Simulation summary

According to SevenNet-l3i5 (machine-learned potential), Sb_Sn in Sn2Co (space group I4/mcm, No. 140) (1 out of 16) has a ΔE_sub of 0.24 eV.

At the r2SCAN level, neutral Va_Cl (site 1 of 3) in Sr6CSeCl6 (space group P4/mmm, No. 123) (supercell size: 28 atoms) (remark: doubtful: the moment doesn't fit the electron count, so bands are partly filled on this k-mesh) shows a net spin magnetisation per cell of 1.22 Bohr magnetons and a maximum spin magnetic moment on a single atom of 0.063 Bohr magnetons.

At the PBEsol level, Hf_Ca in YCa6Se8 (space group I4/mmm, No. 139) (1 out of 12) shows a near-Fermi-level density of states (DOS, window half-width ≈ 0.4 eV) of 0.006 states/eV per atom.

When Au2SmSi2 (I4/mmm) is measured, a = 4.26, c = 10.17 Å (ThCr2Si2 type, X-ray powder diffraction). At the PBEsol level, Au2SmSi2 (space group I4/mmm, No. 139) shows a unit-cell parameter a of 4.289 Å, a lattice constant c of 10.11 Å, a density of 10.73 g/cc, a mean NN distance of 2.594 Å and a min. internuclear distance of 2.319 Å.

At the PBEsol level, Mg2CuGa8 (space group Cmmm) shows a near-Fermi-level density of states (DOS, window half-width ≈ 0.4 eV) of 0.372 states/eV per atom.

Experimentally, GaAgS2 (I-42d) has a bulk modulus of 67 GPa (chalcopyrite). At the r2SCAN level, chalcopyrite GaAgS2 shows a bulk modulus K of 69 GPa.

At the r2SCAN level, Ru_Co (4-fold site) in Co5B2P (space group Fmmm, No. 69) (1 out of 20) shows a unit-cell parameter a of 7.697 Å, a unit-cell parameter b of 7.707 Å, a lattice constant c of 9.970 Å, a ⟨d⟩ from the doped site to its 4 NNs of 2.181 Å and a volumetric strain based on volume per atom of 1.269 %.

According to HSE06, RhZrAs(010) surface (space group Pnma, No. 62) (t_film = 3.9 Å) has a near-Fermi-level density of states (DOS, window half-width ≈ 0.2 eV) of 0.504 states/eV per atom.

At the TM level, a freestanding sheet of MoTiSeTe3 (space group C2/m, No. 12) (2L) shows a near-Fermi-level density of states (DOS, window half-width ≈ 0.2 eV) of 0.709 states/eV per atom.

At the DSH level, Zn2HgMgTe4 (space group I-4, No. 82) shows a calculated largest gap near E_F of 2.062 eV and a calculated highest occupied to lowest unoccupied eigenvalue gap of 2.062 eV.

At the r2SCAN level, HgCd3MgSeTe4 (space group Cm, No. 8) shows a calculated band gap of 0.90 eV.

At the PET-OMAD-S (machine-learned potential) level, GaY8Se4S3 (space group R-3m, No. 166) shows an elastic constant C44 of 64.23 GPa and a ν_VRH of 0.302.